Calculations on an In atom (with a share of the trapped electrons; neighbours O at 2.05, 2.11 and 2.18 Å; nearest metal Zn at 2.73 Å; 1.8 Å from the defect) at an O vacancy (charge 0; the missing O was bonded to 1 In and 3 Zn; nearest metals Zn at 1.7 Å, In at 1.8 Å, Zn at 2.1 Å, Zn at 2.2 Å and Zn at 3.2 Å) in a-In-Zn-O (cation ratio In:Zn = 1:5) with HSE06 ΔSCF on r2SCAN geometries (remark: not checked against measurements; a learned potential made the glass; includes a lasting rearrangement of the glass) yield an In 3d XPS binding energy shift vs. the mean over In atoms in the defect-free film of 0.09 eV.
With r2SCAN ΔSCF, we obtain for an In atom (neighbours O at 2.00, 2.11, 2.13, 2.30 and 2.36 Å; nearest metal Ga at 3.03 Å; 2.39 Å from the defect) at an O vacancy (charge +2; the missing O was bonded to 2 In and 2 Ga; nearest metals Ga at 2.2 Å, In at 2.4 Å, In at 2.5 Å, Ga at 3.0 Å and Ga at 3.3 Å) in amorphous 2:3:1 indium-gallium-zinc oxide (remark: not checked against measurements; a learned potential made the glass; without the cell's charged background, about 0.2 eV higher per unit of positive charge) an In 3d XPS binding energy shift vs. the mean over In atoms in the defect-free film of 0.82 eV.
With r2SCAN ΔSCF, we obtain for an In atom (neighbours O at 2.04, 2.04, 2.05 and 2.12 Å; nearest metal In at 3.21 Å) in a-In2O3 (quenched sample no. 7, free of defects) (remark: not checked against measurements; a learned potential made the glass) an In 3d XPS binding energy shift vs. the mean over In atoms in the defect-free film of 0.35 eV.